DFT results

## AlN, substitutional zirconium on the aluminum site, neutral charge state with 1 unpaired electron
r²SCAN results
Zr–N distance to the 2 nearest N neighbors: 2.06 Å
separation between zirconium and its 3rd closest neighbouring nitrogen atom: 2.13 Å
Zr–N distance (4th nearest N atom): 2.22 Å

## C-substituted GaAs (F-43m, 1.56% C occupancy on the Ga site, 3.4×10²⁰ cm⁻³), neutral dopants arranged periodically, fixed undoped r2SCAN cell, without spin-orbit interaction
TASK on r2SCAN geometries results
remark: not checked against measurements
energy of the L valley above the CBM (undoped): 0.338 eV

## an isolated pair of neutral Be and I atoms, lowest electronic state found, head-on collision, by centre-of-mass energy
scalar-relativistic ωB97M-V results
remark: not checked against measurements
apsis of the collision at 1 eV: 1.650 Å
apsis of the collision at 3 eV: 1.562 Å
apsis of the collision at 10 eV: 1.381 Å
apsis of the collision at 30 eV: 1.138 Å
apsis of the collision at 100 eV: 0.831 Å
apsis of the collision at 300 eV: 0.596 Å

## OH on N's site in free-standing monolayer h-BN
r2SCAN+rVV10 + SOC results
remark: one charge is never the lowest in HSE06 (negative U); such values missed their lab check
double donor level (+2/+1) above E_v: -0.80 eV
(+2/+1) charge transition level relative to the vacuum level: -6.84 eV
donor level (+1/0) above E_v: -0.52 eV
(+1/0) charge transition level relative to the vacuum level: -6.57 eV

## a-InGaZnO₄, O atom (neighbours Ga at 1.87 Å (which has 4 O), In at 2.09 Å (6 O), In at 2.13 Å (5 O), Zn at 2.31 Å (5 O)), defect-free melt-quenched model 7, after rearrangement to a lower-energy configuration, 1 eV broadening, energies calibrated against the measured peak of ZnO
LAK with a full core hole on r2SCAN geometries results
remark: not checked against measurements; a learned potential made the glass
oxygen K-edge photoabsorption cross section at peak 1 of 2: 1.26 Mb
O K-edge XAS peak cross-section (peak 2 of 2): 0.75 Mb

## an isolated pair of neutral V and Pd atoms, lowest electronic state found
scalar-relativistic r2SCAN results
E(next) − E(lowest) for the electron configurations found at R = 0.45 Å: 0.46 eV
E(next) − E(lowest) for the electron configurations found at R = 0.5 Å: 0.21 eV
E(next) − E(lowest) for the electron configurations found at R = 0.6 Å: 0.54 eV
E(next) − E(lowest) for the electron configurations found at R = 0.7 Å: 0.46 eV
E(next) − E(lowest) for the electron configurations found at R = 0.8 Å: 0.78 eV
E(next) − E(lowest) for the electron configurations found at R = 0.9 Å: 0.58 eV

## diamond (C), substitutional potassium dopant, Δμ_i = 0 for all elements, relative to the elemental phases
r2SCAN with HSE06 band edges results
remark: not converged with the cell's size; not checked against measurements
formation energy (E_F = E_g/2): 19.51 eV
favoured charge state with the Fermi energy at the middle of the band gap: 0.00 e

## a Ga dangling bond (backed by three As) near the interface of HfO2 on GaAs(110), 1.0 Å into the GaAs from interface 2, the lower (110) face of GaAs against HfO2, total charge 0, reaction: Ga• + H2 → Ga-H + H
r2SCAN+rVV10 results
remark: one path at one site in one model; the released atom ends up bonded, not free; not checked against measurements
E_IS − E(DB⁰) − E(H₂, gas): 0.19 eV
transition-state energy relative to the isolated neutral dangling bond and gas-phase H₂: 0.72 eV
final-state energy relative to the isolated neutral dangling bond and gas-phase H₂: 0.16 eV
asymptotic reaction energy (separated reactants to separated products): 1.54 eV

## reaction Ti(N(CH3)2)Cp(NH)* → Ti(N(CH3)2)CpN* + H* on N/Ti-terminated TiN(100)
r2SCAN+rVV10//rev-vdW-DF2 results
remark: the same calculation in rev-vdW-DF2 missed its lab check
reaction barrier measured from the adsorbed reactant: 1.58 eV

## Fe6/Ru(0001), lowest-energy geometry found, no chemical reaction with the support
r2SCAN+rVV10 results
remark: this method missed its lab check; the program warned about an electronic state; its magnetic state differs between methods
adatom detachment energy (one atom, final state an isolated adatom): 0.30 eV

## hydroxyl-terminated monoclinic HfO₂(1̄11) with 2.3 terminal and 2.3 bridged OH per nm², band of the Si-O stretch of O bonded to Hf and Si (one mode per cell) at the reacting site after the step O-H* + SiMe2(NMe2)2 → O-SiMe2(NMe2)* + HNMe2, in-plane cell area of 1.3 nm²
rev-vdW-DF2 results
remark: not checked against measurements; the product may have lower forms
infrared intensity per cell for polarization perpendicular to the surface: 140 km/mol

## transition state of the gas-phase silylation CoCp2 + SiH4 → Co(SiH3)Cp + CpH, doublet PES
ωB97X-D3(BJ) results
magnitude of the imaginary vibrational frequency: 1118 cm-1
cobalt–hydrogen interatomic distance for the additional bond joining the reactants: 1.62 Å
Co-H Mayer bond order (extra bond between the reactants): 0.37
sum of Hirshfeld charges on the atoms of the first reactant: 0.07 e
net spin population on the first reactant fragment: 1.05

## polar orthorhombic (Pca21) Hf0.5Zr0.5O2 with La on 12.5% of the cation sites and F on 6.25% of the anion sites, stress-free, one quasi-random Hf14Zr14La4O60F4 cell
r2SCAN+rVV10 results
effective coordination number (ECN) of La: 7.1
mean bond length of lanthanum atoms: 2.403 Å
effective coordination number (ECN) of Hf: 6.6
mean bond length of hafnium atoms: 2.133 Å
effective coordination number (ECN) of Zr: 6.6
mean bond length of zirconium atoms: 2.145 Å

## H_i defect in amorphous Ga-Zn oxide, cation ratio Ga:Zn = 2:1, 168-atom model no. 2
r²SCAN results
remark: a learned potential made the glass; not checked against measurements; the RPA puts such levels lower in energy
(+1/-1) CTL below the CBM (minimum-energy site for each charge, hydridic H only at -1): -0.56 eV
CTL (+1/-1) depth from the CBM, most stable site at each charge: -0.17 eV

## V_O–N complex near the a-Al₂O₃/bixbyite In₂O₃(001) interface, distance from interface 1 into the amorphous Al₂O₃: 1.9 Å
HISS results
remark: one site in one model; the same calculation in HSE06 missed its lab check
(+3/+2) charge-transition level measured from the valence-band top of bixbyite In₂O₃: 1.53 eV
(+2/+1) charge-transition level measured from the valence-band top of bixbyite In₂O₃: 2.34 eV

## unmodified copper (111), ordered monolayer of the thiol C12H23F3S (R-SH → RS* + ½ H2, R = 12,12,12-trifluorododecyl), Γ = 3.04 molecules nm⁻², 1/cell
rev-vdW-DF2 results
remark: this kind of calculation missed its lab check; without the metal adatoms that real thiolates bind
film thickness from the topmost atom of the uncoated substrate to the topmost atom of the monolayer, ignoring hydrogen: 10.8 Å

## HF adsorbed on α-cristobalite SiO2(101) with 4.9 single silanols per nm², coverage 0.61 per nm², intact
r2SCAN+rVV10 results
distortion energy of the surface on adsorption: 0.22 eV
E(adsorbate in adsorbed geometry) − E(relaxed free adsorbate): 0.07 eV
interaction energy of the strained adsorbate and surface in the distortion/interaction analysis: -1.01 eV
non-local van der Waals contribution to the adsorption energy: -0.06 eV
change in zero-point vibrational energy on adsorption: 0.08 eV
highest harmonic ν̃ of the adsorbate: 3019 cm-1

## H₂S on an initially clean (110) surface of GaAs, molecular adsorbate, areal density 0.74 nm⁻²
RPBE-D3//r2SCAN+rVV10 results
remark: the same calculation in r2SCAN+rVV10 missed its lab check
ΔE_ads (negative means binding): -0.71 eV

## anatase TiO2 with 1 Mg for Ti and 2 Sb for Ti in 8 formula units, lowest arrangement found, stress-free, space group P2
r2SCAN+rVV10 results
remark: not checked against measurements
avg. bond distance for Ti: 1.944 Å
ECN of Ti: 5.7
avg. bond distance for Sb: 1.971 Å
ECN of Sb: 6
avg. bond distance for Mg: 2.059 Å
ECN of Mg: 5.9

## bixbyite In₂O₃, substitutional nitrogen on the oxygen site, charge +3, spin 1, about C1 symmetry, nucleus: O with 1 N at 1.26 Å and 1 In at 2.37 Å, 1.26 Å from the atom with the most spin
r2SCAN on HSE06 geometries results
remark: in a test radical the isotropic part was over 25% off the all-electron value
¹⁷O A_iso: -39.6 MHz
¹⁷O dipolar hyperfine coupling T (A∥ = a_iso + 2T): 26.3 MHz

## interstitial N at the coincidence interface of NiAl(110) with Ru(0001), one solute atom per 0.93 nm², matched at 8:15 surface cells, rotated by 30°, Ru strained by -0.2% and -2.2%
RPBE results
remark: the same calculation in r2SCAN missed its lab check; an idealized interface, with no sites tried inside the Ru; the conductor would break within itself first
change in Griffith work of interfacial separation per solute atom (Rice-Wang, negative if embrittling), solute on the ruthenium fracture surface: -1.52 eV

## HBr adsorbed on β-Si3N4(0001) with 6.0 OH and 6.0 NH per nm², coverage 0.67 per nm², intact
r2SCAN+rVV10 results
remark: not checked against measurements; the surface is metastable, as it has a lower form
ΔE_ads (negative means binding): -0.33 eV

## gas-phase dissociation AlMe2(NSi2H6)⁺ → AlMe2⁺ + NSi2H6
ωB97M-V//ωB97X-D3(BJ) results
remark: not checked against measurements
dissociation energy at 0 K: 2.21 eV

## gas-phase dissociation ZrCp⁻ → Zr + Cp⁻
ωB97M-V//ωB97X-D3(BJ) results
remark: not checked against measurements; spin-contaminated; an atom's spin-orbit lowering may be too small
dissociation energy at 0 K: 2.85 eV